Simulation summary

At the HISS level, CaAuZn2Si [I4mm] (-3.6% uniaxial strain along [100], other dimensions held) shows a D(E) averaged from about 0.2 eV below to about 0.2 eV above EF of 0.264 states/eV per atom, a ΔE vs. the undeformed cell of 11.26 meV/atom and an axial stress under uniaxial loading (tensile positive) of -5.356 GPa. According to MS-PBEl, MgSc2Ga [Fm-3m] has a D(E) averaged from about 0.2 eV below to about 0.2 eV above EF of 0.686 states/eV per atom and an average electron speed at the Fermi level of 2.957 10⁵ m/s. At the HSE12s level, Mo4WRu [P4/mmm] shows a D(E) averaged from about 0.2 eV below to about 0.2 eV above EF of 0.716 states/eV per atom. According to LDA, TaS2 [R-3m] has a D(E) averaged from about 0.2 eV below to about 0.2 eV above EF of 0.475 states/eV per atom and an average electron speed at the Fermi level of 5.455 10⁵ m/s. At the r²SCAN level, Al4PN2Sb [Pm] shows a D(E) averaged from about 0.2 eV below to about 0.2 eV above EF of 0.131 states/eV per atom. At the PBEsol+U level, Y2N [R-3m] shows a D(E) averaged from about 0.2 eV below to about 0.2 eV above EF of 0.891 states/eV per atom and an average electron speed at the Fermi level of 2.751 10⁵ m/s. At the r²SCAN level, MnCo3Ga4 [P4/mmm] (+3% uniaxial strain along [001], other dimensions held) shows a D(E) averaged from about 0.2 eV below to about 0.2 eV above EF of 0.492 states/eV per atom, a spin polarisation of the electronic states near the Fermi level of -2.80 %, a maximum site-projected spin moment of 3.462 μB, a ΔE vs. the undeformed cell of 10.70 meV/atom and an axial stress under uniaxial loading (tensile positive) of 2.796 GPa. According to BLYP, CaRuPb2O6 [R-3] has a D(E) averaged from about 0.2 eV below to about 0.2 eV above EF of 0.346 states/eV per atom, a spin polarisation of the electronic states near the Fermi level of 45.39 % and a maximum site-projected spin moment of 1.273 μB. According to r²SCAN+D3(BJ), V2B3 [Cmcm] (-1% biaxial strain in the (001) plane) has a D(E) averaged from about 0.2 eV below to about 0.2 eV above EF of 0.361 states/eV per atom, a ΔE vs. the undeformed cell of 3.706 meV/atom and an average in-plane stress (tensile positive) of -7.527 GPa. At the PBEsol level, Nb5Cu [P4/mmm] shows a D(E) averaged from about 0.2 eV below to about 0.2 eV above EF of 0.969 states/eV per atom, a Hill-averaged shear modulus GH of 43.20 GPa, a Hill Young's modulus EH of 120.1 GPa, a stiffness matrix element C11 of 247.0 GPa, a stiffness matrix element C12 of 165.7 GPa and a stiffness matrix element C13 of 136.3 GPa. At the rVV10 level, TaWSe3S [Pm] (+1.5% biaxial strain in the (001) plane, other dimensions held) shows a D(E) averaged from about 0.2 eV below to about 0.2 eV above EF of 0.522 states/eV per atom, a ΔE vs. the undeformed cell of 6.228 meV/atom and an average in-plane stress (tensile positive) of 3.039 GPa. According to PBEsol, TaAu2 [P6/mmm] has a D(E) averaged from about 0.2 eV below to about 0.2 eV above EF of 0.316 states/eV per atom, an average electron speed at the Fermi level of 6.476 10⁵ m/s, a Hill-averaged shear modulus GH of 71.57 GPa, a Hill Young's modulus EH of 193.5 GPa, a stiffness matrix element C11 of 352.7 GPa and a stiffness matrix element C12 of 187.8 GPa. At the MS-PBEl level, Ni2AgAu [P2/m] shows a D(E) averaged from about 0.2 eV below to about 0.2 eV above EF of 0.722 states/eV per atom, an average electron speed at the Fermi level of 3.378 10⁵ m/s, a spin polarisation of the electronic states near the Fermi level of -61.41 % and a maximum site-projected spin moment of 0.918 μB. According to HISS+SOC, HfZrTi2Si4 [Pm] has a D(E) averaged from about 0.2 eV below to about 0.2 eV above EF of 0.136 states/eV per atom. According to rev-vdW-DF2, Ti2InAl [I-4m2] has a D(E) averaged from about 0.2 eV below to about 0.2 eV above EF of 0.549 states/eV per atom and an average electron speed at the Fermi level of 2.486 10⁵ m/s. According to SCAN+rVV10, Si2Te [Cmcm] has a D(E) averaged from about 0.2 eV below to about 0.2 eV above EF of 0.087 states/eV per atom. According to optB88-vdW, Fe2CoIr6 [P-31m] (+4.5% biaxial strain in the (0001) plane) has a D(E) averaged from about 0.2 eV below to about 0.2 eV above EF of 1.135 states/eV per atom, a spin polarisation of the electronic states near the Fermi level of -8.89 %, a maximum site-projected spin moment of 2.799 μB, a ΔE vs. the undeformed cell of 88.27 meV/atom and an average in-plane stress (tensile positive) of 20.58 GPa. At the r²SCAN level, Sc2Ni2Pb [Immm] shows a D(E) averaged from about 0.2 eV below to about 0.2 eV above EF of 0.545 states/eV per atom. According to r²SCAN+SOC, YRh4CuGa2 [P4/mmm] has a D(E) averaged from about 0.2 eV below to about 0.2 eV above EF of 0.442 states/eV per atom. At the HSE12s level, CdAlF6 [R-3] shows a D(E) averaged from about 0.2 eV below to about 0.2 eV above EF of 0.815 states/eV per atom. According to TPSS, SnSiAs2 [I-42d] has a D(E) averaged from about 0.2 eV below to about 0.2 eV above EF of 0.088 states/eV per atom. According to r²SCAN, SrMgCd2Zn2 [P-3m1] has a D(E) averaged from about 0.2 eV below to about 0.2 eV above EF of 0.404 states/eV per atom, a polarization-averaged intraband plasma energy of 5.623 eV, an intraband plasma energy for polarisation parallel to the basal plane of 6.592 eV, a free-carrier plasma energy in the c direction of 2.822 eV, a (ρλ)_avg over directions of 14.01 10⁻¹⁶ Ω m² and a product of resistivity and electron mean free path in the ab plane of 10.79 10⁻¹⁶ Ω m². According to PBEsol, AgCdSbO4 [I-4] (on the lattice of AgZnSbO4) has a D(E) averaged from about 0.2 eV below to about 0.2 eV above EF of 0.341 states/eV per atom. According to MS-B86bl, MgZr2Au [P4mm] (on the lattice of MgZr2Rh) has a D(E) averaged from about 0.2 eV below to about 0.2 eV above EF of 0.497 states/eV per atom and an average electron speed at the Fermi level of 4.156 10⁵ m/s. According to HSEsol, Pd3FeCu2 [P4/mmm] has a D(E) averaged from about 0.2 eV below to about 0.2 eV above EF of 0.206 states/eV per atom, a spin polarisation of the electronic states near the Fermi level of -15.26 % and a maximum site-projected spin moment of 3.738 μB. At the LDA level, MnAu2Ga [Fm-3m] (+2.4% uniaxial strain along [110]) shows a D(E) averaged from about 0.2 eV below to about 0.2 eV above EF of 0.430 states/eV per atom, an average electron speed at the Fermi level of 7.238 10⁵ m/s, a spin polarisation of the electronic states near the Fermi level of -15.52 % and a maximum site-projected spin moment of 3.679 μB. At the optB86b-vdW level, ScGeSbTe4 [R3m] shows a D(E) averaged from about 0.2 eV below to about 0.2 eV above EF of 0.121 states/eV per atom. At the HSE06 level, Pt2Mo-type VNi2 [Immm] shows a D(E) averaged from about 0.2 eV below to about 0.2 eV above EF of 0.584 states/eV per atom and an average electron speed at the Fermi level of 5.136 10⁵ m/s. According to PBEsol+D3(BJ), AgSnF6 [P-1] (-1.5% biaxial strain in the (001) plane) has a D(E) averaged from about 0.2 eV below to about 0.2 eV above EF of 0.641 states/eV per atom. According to GFN1-xTB (tight binding), WC-type ZrS [P-6m2] has a D(E) averaged from about 0.2 eV below to about 0.2 eV above EF of 1.412 states/eV per atom and an average electron speed at the Fermi level of 0.631 10⁵ m/s. At the HISS level, Ca2Au [Cmce] (-0.5% uniaxial strain along [100]) shows a D(E) averaged from about 0.2 eV below to about 0.2 eV above EF of 0.594 states/eV per atom. According to LAK, TiAl2 [Cmcm] has a D(E) averaged from about 0.2 eV below to about 0.2 eV above EF of 0.666 states/eV per atom.